Task: estimate the DFT (PBEsol) result for Ti2VN3(001) surface in I4/mmm (thickness t = 12.5 Å).
Answer: E_vac − E_F 3.18 eV

Task: estimate the DFT (PBE) result for V2CSi(11-20) surface in R-3m (thickness t = 5.7 Å) (remark: doubtful: it includes the strain energy of another functional's geometry).
Answer: E_surf 2.33 J/m²

Task: estimate the DFT (r2SCAN) result for Pt substituting for Ir in IrCuAl4 in R-3m (1 in 4).
Answer: density of states within about 0.4 eV of the Fermi energy 0.351 states/eV per atom

Task: estimate the DFT (r2SCAN) result for the (10-10) surface of ScRuGe in P-62m (17.8 Å film).
Answer: density of states within about 0.2 eV of the Fermi energy 0.425 states/eV per atom

Q: What does DFT (PBEsol) give for a neutral V_{Pb} center in Au2Pb in Fd-3m (24-atom simulation cell, Pb-rich chemical potentials) (remark: doubtful)?
A: The E_form is 0.95 eV.

Task: estimate the DFT (LDA) result for a Cu_{Mg} center in MgZnO2 in P-4m2 (1 out of 8).
Answer: substitution energy 5.25 eV

Q: What does DFT (r2SCAN) give for the (100) surface of Al2O3 in Pbcn (10.6 Å film) (remark: doubtful: it includes the strain energy of another functional's geometry)?
A: The E_surf is 1.54 J/m².
In the lab, Al2O3 (phase not stated) shows a mean surface energy of 0.905 J/m² (face).

Q: What does MACE-MPA-0 (machine-learned potential) give for MnCu2 in P-3m1?
A: The E_form is 0.14 eV atom⁻¹.

Q: What does DFT (r2SCAN) give for MgCuAl2(001) surface in Cmcm (thickness t = 3.5 Å) (remark: doubtful: it includes the strain energy of another functional's geometry)?
A: The E_surf is 1.60 J/m².

Q: What does r²SCAN+rVV10 give for an isolated sheet of H2NiO2 in P-3m1 (layer count 3)?
A: The VBM depth below vacuum is 2.83 eV.

Q: What does rev-vdW-DF2 give for wurtzite SiC(10-10) surface (H-passivated thin film, t = 13.3 Å) (remark: doubtful: it includes the strain energy of another functional's geometry)?
A: The surface energy referenced to the bulk and molecular H2 is 0.206 J/m².

Task: estimate the BLYP result for the (110) surface of MgLiBi in F-43m (6.9 Å film).
Answer: EA 2.75 eV